{"formula": "KYO2", "sg": "R-3m, no. 166", "xc": "r²SCAN+rVV10", "volume [Å³/atom]": 16}
{"formula": "TiVF6", "sg": "Fm-3m, no. 225", "xc": "PBE", "ΔE_f [eV/atom]": -3.2}
{"formula": "niobium tetrafluoride (NbF4)", "sg": "I4/mmm, no. 139", "xc": "r²SCAN+rVV10", "total magnetic moment per atom [μ_B/atom]": 0.0}
{"formula": "Sc2ZrAs2Se2", "sg": "P21/m", "xc": "r²SCAN+rVV10", "mass density [g cm⁻³]": 5.04, "decomposition energy (negative if stable) [meV atom⁻¹]": 64, "crystal binding energy relative to isolated atoms [eV/atom]": 5.29, "total DOS at the Fermi energy [per eV per atom]": 0.10}
{"formula": "ordered Sc0.25Al0.75N", "sg": "Pm, no. 6", "xc": "HSE06", "theoretical band-gap energy [eV]": 4.9}
{"formula": "Mn2FeBe3", "sg": "Cm, no. 8", "xc": "r²SCAN", "maximum local moment m_max [Bohr magnetons]": 3.28, "magnetization [T]": 0.00, "magnitude of the spin polarisation P at the Fermi energy [%]": 0.0, "E(lowest non-FM order) − E(FM) [meV per magnetic atom]": -43.8}
{"formula": "BaAu2O4", "sg": "I41/a, no. 88", "xc": "r²SCAN+rVV10", "bulk modulus [GPa]": 109}
{"formula": "MgCdFe2S5", "sg": "P3m1", "xc": "r²SCAN", "E(trial's own order) − E(lowest order found, collinear or not) [meV per magnetic atom]": 39.8, "noncollinear stabilization energy with the crystal structure held fixed [meV per magnetic atom]": 39.0, "angle between moments on the nearest non-collinearly aligned neighbours [°]": 120, "energy lowering from the most stable collinear to a non-collinear spin structure [meV per magnetic atom]": 29.4, "noncoplanar energy gain ΔE vs. the lowest collinear or coplanar spin arrangement [meV per magnetic atom]": 0.0, "energy of the FM state above the lowest magnetic order (collinear or noncollinear) [meV per magnetic atom]": 380}
{"formula": "MnCoPtAl", "sg": "F-43m, no. 216", "xc": "r²SCAN", "ΔE_f [eV/atom]": -0.7}
{"formula": "TaWNi2B2", "sg": "P21/m", "xc": "r²SCAN", "theoretical band-gap energy [eV]": 0.0}
{"formula": "CaBe(OH)4", "sg": "I222", "xc": "HSE06", "theoretical lowest direct bandgap [eV]": 6.66, "mass density [g cm⁻³]": 2.37, "decomposition energy (negative if stable) [meV atom⁻¹]": 59}
{"formula": "CoMoO(PO4)", "sg": "C2/c, no. 15", "xc": "r²SCAN+U", "decomposition energy (negative if stable) [meV atom⁻¹]": 8}
{"formula": "MgMnS2", "sg": "R-3m, no. 166", "xc": "r²SCAN+rVV10", "theoretical band-gap energy [eV]": 2.2}
{"formula": "TlBa2TaO6", "sg": "R-3, no. 148", "xc": "r²SCAN", "total magnetic moment per atom [μ_B/atom]": 0.0}
{"formula": "LiBeN", "sg": "R3m, no. 160", "xc": "r²SCAN+rVV10", "decomposition energy (negative if stable) [meV atom⁻¹]": 33}
{"formula": "hydrogen fluoride (HF)", "sg": "Cmcm, no. 63", "xc": "diffusion Monte Carlo on cohesion (with LDA's fixed nodes, against r²SCAN+rVV10)", "cohesive energy correction ΔE_coh from diffusion quantum Monte Carlo [eV/atom]": 0.01}
{"formula": "La2AsTe", "sg": "R-3m", "case": "no spin", "xc": "r²SCAN", "shear modulus G [GPa]": 35, "Young's modulus E [GPa]": 90}
{"formula": "vanadinite (Pb5V3O12Cl)", "observed": "density = 6.8 g/cm³ (vanadinite)", "xc": "r²SCAN+rVV10", "mass density [g cm⁻³]": 7.04, "decomposition energy (negative if stable) [meV atom⁻¹]": -22, "crystal binding energy relative to isolated atoms [eV/atom]": 5.23}
{"formula": "Zr4Zn3Ga11", "sg": "Pmmm, no. 47", "xc": "PBE", "volume [Å³/atom]": 18}
{"formula": "antimony sulfobromide (SbSBr)", "sg": "P3m1, no. 156", "xc": "r²SCAN+D4", "ΔE_f [eV/atom]": -0.4}
{"formula": "rhombohedral chromium(III) chloride", "sg": "R-3, no. 148", "case": "bands: r2scan", "xc": "r²SCAN", "frontier d-band width W [eV]": 0.67, "maximum hopping amplitude t_max of the frontier d bands [eV]": 0.137, "frontier d-level spread [eV]": 0.02}
{"formula": "CsTlO2", "sg": "R-3m", "xc": "AFQMC on cohesion (with the RPA's size correction)", "AFQMC cohesive energy [eV/atom]": 3.24, "correlation share of E_coh [%]": 67}
{"formula": "La3MgO", "sg": "Pm-3m, no. 221", "xc": "r²SCAN", "volume [Å³/atom]": 27}
{"formula": "BaSeS", "sg": "Cc, no. 9", "xc": "DD-r²SCANH with spin-orbit coupling", "theoretical band-gap energy [eV]": 2.6}